Simulation summary

We ran r²SCAN on Cu as a dilute alloying solute in W3TcC4 (tungsten technetium carbide) (P-6m2, no. 187) and found that its E_sol(Cu) is 3.33 eV, its Cu dissolution enthalpy under solute-saturated conditions is 3.33 eV, its ΔV per Cu atom is 0.2 Å3 and its solution enthalpy difference (at saturation minus from the element) is 0.00 eV.
We ran r²SCAN on a dilute Cu solute in W5Si3 (I4/mcm) and found that its E_sol(Cu) is -0.08 eV, its Cu dissolution enthalpy under solute-saturated conditions is -0.08 eV, its ΔV per Cu atom is 0.4 Å3 and its solution enthalpy difference (at saturation minus from the element) is 0.00 eV.